Simulation summary

At the LAK on r2SCAN geometries level, a Zn atom (bonded to 4 O; 3.24 Å from the defect) at interstitial H (charge -1; as H on metal; nearest metals Zn at 1.7 Å, Ga at 1.8 Å, Zn at 2.2 Å, Ga at 2.9 Å and Ga at 3.1 Å) in low-density amorphous structure of InGaZnO4 at 5.53 grams per cubic centimetre (remark: such values missed their lab check; a learned potential made the glass; usually not the lowest form at this charge) shows a C_Q(⁶⁷Zn) of 30.4 MHz.
At the r2SCAN level, an O atom (bonded to 3 In and 1 Ga; 3.98 Å from the defect) at interstitial H (charge +1; as a hydroxyl; nearest metals In at 2.7 Å, In at 2.8 Å, In at 2.9 Å, In at 3.0 Å and In at 3.1 Å) in amorphous phase of In-Ga-Zn-O with 4:1:1 cation stoichiometry (remark: not checked against measurements; a learned potential made the glass; includes a lasting rearrangement of the glass; without the cell's charged background, about 0.2 eV higher per unit of positive charge; with the core hole its sign may differ) shows an initial-state ΔBE(O 1s) vs. the O mean in the defect-free film of 0.29 eV and an O 1s binding energy shift in the initial-state approximation, relative to the same atom without the defect of 0.08 eV.
According to LAK on r2SCAN geometries, an O atom (bonded to 2 In and 1 Zn; 3.28 Å from the defect) at interstitial H (charge +1; as a hydroxyl; nearest metals Ga at 2.6 Å, In at 2.6 Å, In at 2.6 Å, In at 3.0 Å and Zn at 3.2 Å) in amorphous phase of In-Ga-Zn-O with 3:1:1 cation stoichiometry (remark: such values missed their lab check; a learned potential made the glass) has a ¹⁷O quadrupolar coupling constant C_Q of 4.06 MHz.
According to r2SCAN, CaNi2P2 (calcium nickel phosphide) (I4/mmm, #139) (r2SCAN lattice parameters and atomic positions) has a (ρ₀λ)_a, constant mean free path of 13.7 ×10⁻¹⁶ Ω m², a resistivity–mean free path product for transport along c, constant-λ approximation of 10.1 ×10⁻¹⁶ Ω m² and a ρλ product (constant mean free path, from the direction-averaged conductivity) of 12.3 ×10⁻¹⁶ Ω m².
At the PBE0-D3(BJ)//ωB97X-D3(BJ) level, the gas-phase ion-pair formation e⁻ + SnMe2(OMe) → SnMe(OMe)⁺ + CH3⁻ + e⁻ (remark: not checked against measurements) shows an Eth (thermochemical, 0 K) of 9.30 eV.
At the CCSD(T)//ωB97X-D3(BJ) level, the gas-phase dissociation BuPO3H2 → nBu + PO(OH)2 (parent molecule: butylphosphonic acid) (remark: not checked against measurements) shows a dissociation energy at 0 K of 3.96 eV.
At the detailed balance with unit sticking on rev-vdW-DF2 level, SiH2I2* on Mo(111) (remark: this method missed its lab check on binding energies; some starts fell apart, so it may be short-lived) shows a desorption rate constant at 200 °C, log10(k/s⁻¹) of 3.0, a desorption rate constant at 300 °C, log10(k/s⁻¹) of 5.2 and a desorption rate constant at 400 °C, log10(k/s⁻¹) of 6.8.
At the r2SCAN+rVV10 level, a slab model of the orthorhombic Pca21 ZrO2 (011) surface (free-standing, 8 cation layers) (ε_biaxial = -3%, bare slab, polar axis ∥ [001], +/− faces defined by as-cut P) (remark: not checked against measurements; the film left that phase as it relaxed, and what it became depends on the search) shows a surface excess stress per side of the slab, parallel to the 5.12 Å cell axis (negative if compressive) of -2.44 N/m, a surface excess stress per side of the slab, at right angles to the 5.12 Å cell axis (negative if compressive) of 10.26 N/m and a magnitude of the shear component of the excess stress per face along the 5.12 Å axis of 0.02 N/m.
According to CCSD(T)//ωB97X-D3(BJ), gaseous MnCl(CO)2 (name: dicarbonylchloromanganese) (remark: not checked against measurements) has a first vertical ionization energy of 7.23 eV, an adiabatic ionization potential of 6.77 eV and a vertical EA of 1.13 eV.
At the r2SCAN-D4//ωB97X-D3(BJ) level, the gas-phase ion-pair formation e⁻ + SiCl3(Me-amd) → SiCl3⁻ + Me-amd⁺ (rearranged) + e⁻ (Me-amd: N,N'-dimethylacetamidinato) (remark: not checked against measurements) shows an Eth (thermochemical, 0 K) of 9.55 eV.
At the HSE06 on r2SCAN geometries level, an O atom (neighbours Ga at 1.88 Å (which has 4 O), In at 2.11 Å (5 O), In at 2.14 Å (5 O); 2.93 Å from the defect) at an O vacancy (charge +1; the missing O was bonded to 4 In; nearest metals In at 2.2 Å, In at 2.3 Å, In at 2.3 Å, Ga at 3.3 Å and Ga at 3.6 Å) in amorphous indium-gallium oxide (1:2 In:Ga) (remark: a learned potential made the glass; it may ionize in a larger cell; this form is never the stable one in HSE06) shows an integrated s spin density within the atom's PAW sphere of 0.011 electrons and an on-site p spin magnetisation within the PAW radius of 0.064 electrons.
According to r2SCAN+rVV10, a C atom (bonded to 3 H and C) of intact adsorbed BuNH2 on am-Al2O3 with a surface OH concentration of 7.2 per nm² (surface coverage 0.90 nm⁻²) (remark: one small patch, and a learned potential made the glass; the surface is metastable, as it has a lower form) has a bonded C–H distance of 1.09 angstrom, a d(C–C) of 1.52 angstrom and a height relative to the topmost heavy atom of the surface before adsorption of 0.6 angstrom.
According to r2SCAN ΔSCF, a Hf atom (bonded to 7 O at 2.16 to 2.30 Å and 1 C at 2.25 Å; bonded to the added C; 3.1 Å into the monoclinic HfO2(010) from the electrode's outer plane) at C on O's site (2.2 Å into the monoclinic HfO2(010) from the electrode's outer plane) in a stack of monoclinic HfO2(010) between TiN(001) electrodes with 3.7 more O per nm² (remark: atoms' shifts narrowly missed their lab check; one small model of the interface; the shift's zero is unsure by a few tenths of an eV; the frozen core made Hf's shifts 21% too large in test molecules) has a hafnium 4f core-electron binding energy relative to its average between 3 and 5.5 Å from the metal in defect-free monoclinic HfO2(010) of -0.24 eV.
At the transition-state theory on r2SCAN+rVV10 level, the reaction Si-H + HBr → Si-Br + H2 of one molecule with one Si-H bond in hydrogenated amorphous silicon nitride (a-SiN:H, 20 at.% H, Si44N62H26 supercell) (at one 1.48 Å bond selected for a low transition-state energy, attacked Si coordinated by H (1.48 Å) and three N (1.72, 1.73 and 1.75 Å), leaving H by 1 Si) (remark: not checked against measurements; the glass is a bond-switching model; no tunnelling or back reaction) shows a log10 prefactor (s⁻¹, incl. ZPE term, 900 °C) of 13.5.
According to HSE06, Hf0.5Zr0.5O2:La,Nb (12.5 and 12.5 cat%, respectively) in the monoclinic P21/c phase (zero stress, one Hf12Zr12La4Nb4O64 special quasirandom structure (SQS)) (remark: not checked against measurements) has a smallest pseudocubic lattice constant of 5.200 angstrom, a pseudocubic lattice parameter bpc, with apc ≤ bpc ≤ cpc of 5.220 angstrom and a longest edge of the pseudocubic cell of 5.414 angstrom.
At the transition-state theory on ωB97M-V//r2SCAN+rVV10 level, the reaction AcOH → OAc* + H* (by O-H scission, opening one of the surface's Si-O bonds; AcOH = acetic acid) on amorphous SiO2 film surface with an areal OH density of 4.1/nm² (1.45 nm² slab cell, gas phase at 10 Pa) (remark: r2SCAN+rVV10 missed its lab check on sticking probabilities; a lower path may exist; one patch of a glass that a learned potential made; the slab has a lower form; with estimated vibrations) shows a lg(k/s⁻¹) for the reaction starting from the adsorbed state, 250 °C of -2.3.
According to ωB97M-V/SMD//B3LYP-D4 with 12 explicit outer waters plus a DLPNO-CCSD(T) correction found without them, the aqueous equilibrium [Pb(NH3)(H2O)5]²⁺ ⇌ [Pb(NH3)(OH)(H2O)2]⁺ + 2 H2O + H⁺ (remark: the same calculation in ωB97M-V/SMD missed its lab check; the method's mean absolute error on like measurements is 1.9 log units) has an acid dissociation exponent at 25 °C of 5.9.
At the rev-vdW-DF2 level, the H-transfer step from adsorbed CH2C(CH)O to the Rh(111) surface, CH2C(CH)O* → CH2C(C)O* + H* (remark: this method missed its lab check) shows an Ea from the adsorbed reactant of 0.45 eV.
According to PBEsol, a single Ru adatom on the W(110) surface alloy with 25 at.% Cr in the outermost layer (remark: the added element's arrangement is assumed) has a distance to the closest Cr atom at the energetically most favorable site of 2.19 angstrom, a vertical distance above the outermost atom of the clean surface, at the minimum-energy site of 1.62 angstrom, a net Bader charge at the lowest-energy adsorption site of -0.60 e and a size of the adatom's Hirshfeld spin moment at its lowest-energy binding site of 0.00 μ_B.
According to PBEsol, a 5-atom Ru cluster on clean beta-phase Si3N4(0001) (no reaction with the surface) (remark: the same calculation in r2SCAN+rVV10 missed its lab check; the surface is metastable, as it has a lower form) has an energy of the heaped or upright form less the flat-lying form of 1.01 eV.
At the rev-vdW-DF2 level, H2 adsorbed on PF3-precovered Ir(111) with 2.9 PF3 per nm² (supercell area of 1.03 nm²) shows a net QTAIM charge on the adsorbate of -0.01 e, an adsorption-induced work function change of -0.03 eV and a highest harmonic wavenumber of the adsorbate of 4255 cm⁻¹.
According to ωB97M-V//ωB97X-D3(BJ), gaseous Ta(NtBu)(NH2)3 (name: triamido(tert-butylimido)tantalum) (remark: not checked against measurements; the ion is at best metastable) has an electron affinity E(optimized neutral) − E(optimized anion) of -0.34 eV and a vertical detachment energy (VDE) of the anion of 0.64 eV.
According to ωB97X-D3(BJ), gaseous Sr(O2CH)2⁻ (doublet, anion of: bis(formato)strontium) has a net atomic charge of strontium in the Hirshfeld scheme of 0.14 e, a Hirshfeld charge on each formato ligand of -0.57 e, a Hirshfeld spin density on Sr of 0.95 and a Hirshfeld spin population on each formato ligand of 0.03.
According to rev-vdW-DF2//r2SCAN+rVV10, the etch step (*Si)2(*SiH)GeH + Cl2(g) → (*Si)2GeHCl + *SiHCl (Cl2 breaking the Ge-Si dimer bond) on Si0.5Ge0.5(100)-2×1 capped with one H per dimer atom (initial bond lengths at one Ge site: Ge–H 1.54 Å, Ge–Si 2.40, 2.41, 2.44 Å, cell area 1.22 nm²) (remark: r2SCAN+rVV10 missed its lab check on barriers; a lower path may exist; one random arrangement of the alloy) has an activation energy Ea, referenced to the adsorbed state of 0.17 eV, a transition-state energy relative to the separated reactants of -0.08 eV, a reverse barrier of 2.87 eV and a max_(i<j) (Ej − Ei) along the reaction path of 0.17 eV.
At the RPBE on rescaled rev-vdW-DF2 geometries level, Ru(10-11) with one Ru atom 2.3 Å below the surface replaced by C (optimized geometry has C off its nominal site) (remark: the same calculation in rev-vdW-DF2 missed its lab check on pure metals; metastable, as a structure with a displaced host atom lies lower) shows an energy cost of replacing one ruthenium atom by carbon, relative to gaseous CH4 less 2 H2 and to solid ruthenium of 4.45 eV and an impurity segregation energy, E(this site) − E(same site type 4.4 Å deep) of -0.20 eV.
At the rev-vdW-DF2 level, CH3C adsorbed on Si-terminated TiSi(210) (axes b < c < a) (remark: this method missed its lab check) shows a reaction energy of formation from gaseous CH4 and gaseous H2 of 1.65 eV.
According to r2SCAN+rVV10, Si(OEt)4 adsorbed on fluorinated monoclinic HfO2(001), with 7.6 bridging F per nm² (adsorbed as the whole molecule, 0.95 per square nanometre) (remark: one of several forms of this termination; the surface is metastable, as it has a lower form; at best metastable, as a reacted form is lower in r2SCAN+rVV10) has an E_def(surface) of 0.74 eV, an adsorbate contribution to the deformation energy of 3.10 eV, a ΔE_int of the deformed adsorbate and slab of -5.85 eV and an E_ads,nl (nonlocal dispersion part of the adsorption energy) of -1.04 eV.
At the B3LYP-D4/C-PCM level, the second transition state in the aqueous cleavage of the Si-O bond of SiF3-OAs(OH)2 (a cluster model of arsenic-doped oxide) by acid hydrolysis with H3O⁺ (3 further explicit waters, etchant at 1 mol/L, associative path; at this point: H transfer) shows a Si–O_LG distance (LG: leaving group) of 1.646 angstrom and an imaginary frequency magnitude of 352 cm⁻¹.
At the PBEsol level, Mo:HfO2, tetragonal P42/nmc, 6.25% cation-site substitution with 3.12% cation-site vacancies as charge compensation (zero stress, one Hf29Mo2O64 special quasirandom structure (SQS)) (remark: not checked against measurements; the tetragonal cell is distorted, and is tetragonal only on average) shows a tr(ε∞)/3 of 5.28.
At the r2SCAN level, GaN (gallium(III) nitride) (P6_3mc, #186) (wurtzite-type, sheared along [0001] on (11-20) with the remaining stresses relaxed to zero) shows a strain energy at 21% shear strain of 149.8 meV/atom, a strain energy at 24.5% shear strain of 202.1 meV/atom, a strain energy at 28% shear strain of 261.2 meV/atom and a strain energy at 31.5% shear strain of 325.7 meV/atom.
At the r2SCAN+rVV10 on rescaled r2SCAN geometries level, one P atom captured by the Ni monovacancy in NiSi (nickel monosilicide) (Pnma, #62) (5 Ni and 3 Si around P, one Si hop giving V_Si + Si_Ni, vacancy E_f included, relative to P in P2(g) and removed Ni in its elemental phase) (remark: not checked against measurements) shows a dissolution energy neglecting zero-point vibrations of 1.76 eV and an energy of dissolution (r2SCAN ZPVE included) of 1.79 eV.
According to r2SCAN, an O atom (bonded to 2 In and 2 Ga; 3.03 Å from the defect) at an O vacancy (charge +2; the missing O was bonded to 1 In and 2 Ga; nearest metals Ga at 2.1 Å, In at 2.4 Å, Ga at 2.6 Å, In at 3.3 Å and In at 3.3 Å) in amorphous In-Ga oxide (In:Ga = 2:1) (remark: not checked against measurements; a learned potential made the glass; without the cell's charged background, about 0.2 eV higher per unit of positive charge; with the core hole its sign may differ) has an initial-state ΔBE(O 1s) vs. the O mean in the defect-free film of 0.06 eV and an O 1s binding energy shift in the initial-state approximation, relative to the same atom without the defect of -0.11 eV.